HSE06 predicts that NaTaOCl$_4$ (C2) has a computed band gap of 4.04 eV.